Simulation summary

[r²SCAN] Si in Fd-3m, ordered alloy with Te on 1 of 16 Si sites, neutral Si15Te cell of symmetry R3m (remark: a metastable form, as the cell has a lower one with no load; good to about 1 Å³): volume change per Te atom relative to the pure host = 10.2 Å3